Compound & Symmetry & System & Functional & Result \\
\hline
BMg$_3$N$_3$ & P4/mmm & ε_[001] = +1.2%, uniaxial & PET-OMat-S (machine-learned potential) & energy difference ΔE with respect to the unstrained lattice 0.980 meV atom⁻¹; uniaxial stress (tension positive) 2.406 GPa \\
LiS$_2$Y & I4$_1$/amd & biaxially strained by +1.6% in the (001) plane & mBEEF & energy difference ΔE with respect to the unstrained lattice 4.620 meV atom⁻¹; mean biaxial stress (tension positive) 2.261 GPa \\
GaInO$_4$Zn & R3m & ε_[1-100] = -0.75%, uniaxial & r2SCAN meta-GGA & energy difference ΔE with respect to the unstrained lattice 0.343 meV atom⁻¹; uniaxial stress (tension positive) -1.243 GPa \\
chalcopyrite As$_2$GeZn & - & biaxially strained by +3.6% in the (001) plane & DFT-LDA & energy difference ΔE with respect to the unstrained lattice 17.46 meV atom⁻¹; mean biaxial stress (tension positive) 3.328 GPa \\
delafossite AgAlO2 & R-3m & +1.6% biaxial strain in the (10-10) plane & PET-OMAD-S (machine-learned potential) & energy difference ΔE with respect to the unstrained lattice 6.960 meV atom⁻¹; mean biaxial stress (tension positive) 6.099 GPa \\
Sr2Ru4Ge2AsP & Amm2 & +2% biaxial strain in the (100) plane & AM05 & energy difference ΔE with respect to the unstrained lattice 8.586 meV atom⁻¹; mean biaxial stress (tension positive) 3.662 GPa \\
Ba$_2$BrInO$_3$ & P4/nmm & biaxially strained by +1% in the (001) plane & r2SCAN+D3(BJ) & energy difference ΔE with respect to the unstrained lattice 1.881 meV atom⁻¹; mean biaxial stress (tension positive) 1.500 GPa \\
FrCsPb2F6 & Fm-3m & -0.8% biaxial strain in the (111) plane & r2SCAN meta-GGA & energy difference ΔE with respect to the unstrained lattice 0.460 meV atom⁻¹; mean biaxial stress (tension positive) -0.404 GPa \\
AsCl$_6$K$_2$Tl & R3 & +1.6% biaxial (11-20) strain at constant perpendicular cell length & DFT (PBEsol) & energy difference ΔE with respect to the unstrained lattice 1.924 meV atom⁻¹; mean biaxial stress (tension positive) 0.600 GPa \\
LiNbO2 & P63/mmc & +1% uniaxial strain along [11-20] & optPBE-vdW & energy difference ΔE with respect to the unstrained lattice 1.030 meV atom⁻¹; uniaxial stress (tension positive) 3.689 GPa \\
Cd$_5$Se$_3$Te$_2$ & R3m & under uniaxial strain of +1.5% in the [0001] direction, other dimensions fixed & r2SCAN meta-GGA & energy difference ΔE with respect to the unstrained lattice 1.654 meV atom⁻¹; uniaxial stress (tension positive) 1.114 GPa \\
NiTi$_2$ & I4/mmm & biaxially strained by +2.4% in the (001) plane & PET-OMAD-S (machine-learned potential) & energy difference ΔE with respect to the unstrained lattice 8.638 meV atom⁻¹; mean biaxial stress (tension positive) 4.340 GPa \\
wurtzite CSi & - & ε_[1-100] = +1.2%, uniaxial & SevenNet-l3i5 (machine-learned potential) & energy difference ΔE with respect to the unstrained lattice 1.526 meV atom⁻¹; uniaxial stress (tension positive) 3.898 GPa \\
anatase O$_2$Ti & - & biaxially strained by +2% in the (100) plane & GFN1-xTB (tight binding) & energy difference ΔE with respect to the unstrained lattice 2.700 meV atom⁻¹; mean biaxial stress (tension positive) 2.155 GPa \\
WMo3Se8 & P-6m2 & -1.5% uniaxial strain along [11-20] & r2SCAN+rVV10 & energy difference ΔE with respect to the unstrained lattice 2.695 meV atom⁻¹; uniaxial stress (tension positive) -2.833 GPa \\
AsGa$_3$InSb$_3$ & Pmm2 & ε_[100] = +0.75%, uniaxial & MACE-MPA-0 (machine-learned potential) & energy difference ΔE with respect to the unstrained lattice 0.310 meV atom⁻¹; uniaxial stress (tension positive) 0.441 GPa \\
AlIn$_3$N$_5$Sc & R3m & ε_[1-100] = +2%, uniaxial & SevenNet-l3i5 (machine-learned potential) & energy difference ΔE with respect to the unstrained lattice 2.688 meV atom⁻¹; uniaxial stress (tension positive) 2.959 GPa \\
Sr3CaO4 & Pm-3m & +1% uniaxial strain along [001], other dimensions held & r2SCAN meta-GGA & energy difference ΔE with respect to the unstrained lattice 0.702 meV atom⁻¹; uniaxial stress (tension positive) 1.820 GPa \\
Ag$_2$CsF$_6$Rh & R-3 & ε_[11-20] = -0.8%, uniaxial & DFT (PBEsol) & energy difference ΔE with respect to the unstrained lattice 0.090 meV atom⁻¹; uniaxial stress (tension positive) -0.204 GPa \\
Au$_5$Pt & Cmmm & -3.6% biaxial (100) strain at constant perpendicular cell length & SevenNet-l3i5 (machine-learned potential) & energy difference ΔE with respect to the unstrained lattice 52.23 meV atom⁻¹; mean biaxial stress (tension positive) -14.72 GPa \\
NiO$_3$Sn & R-3 & ε_[11-20] = -0.75%, uniaxial & rigid-ion Morse (force field) & energy difference ΔE with respect to the unstrained lattice 0.442 meV atom⁻¹; uniaxial stress (tension positive) -1.683 GPa \\
Al$_2$Ca$_3$Te$_6$ & R3 & -3% biaxial (0001) strain at constant perpendicular cell length & PBEsol+D3 & energy difference ΔE with respect to the unstrained lattice 13.49 meV atom⁻¹; mean biaxial stress (tension positive) -2.054 GPa \\
As$_3$PSc$_4$ & Cmmm & ε_[010] = +1.5%, uniaxial & PET-OMat-S (machine-learned potential) & energy difference ΔE with respect to the unstrained lattice 2.398 meV atom⁻¹; uniaxial stress (tension positive) 2.477 GPa \\
NbO$_5$P & P4/nmm & biaxially strained by +1.6% in the (100) plane & DFT (PBEsol) & energy difference ΔE with respect to the unstrained lattice 4.394 meV atom⁻¹; mean biaxial stress (tension positive) 3.474 GPa \\